Task: estimate the r2SCAN meta-GGA result for a Ga atom (bonded to 4 O; 3.69 Å from the defect) at an O vacancy holding one H (charge +1; as H on metal; the missing O was bonded to 1 Ga and 2 Zn; nearest metals Ga at 1.5 Å, Zn at 2.0 Å, Zn at 2.6 Å, Ga at 2.9 Å and Ga at 2.9 Å) in amorphous InGaZnO4 (cooled at 3 K/ps) (remark: not checked against measurements; a learned potential made the glass; includes a lasting rearrangement of the glass; without the cell's charged background, about 0.2 eV higher per unit of positive charge; with the core hole its sign may differ).
Answer: Ga 1s binding energy shift in the initial-state approximation, relative to the Ga mean in the pristine film -0.09 eV and initial-state Ga 1s core-level binding energy shift relative to the same atom in the defect-free structure -0.03 eV